GGA-PBE gives an atomically thin sheet of Ti2Sn2Te3SSe4 (remark: doubtful: the cell and its end members may not have kept one structure) a mixing enthalpy ΔH_mix with respect to TiSnS2Se2 and TiSnTe2Se2 in the same 2D structure of -10.46 meV per atom.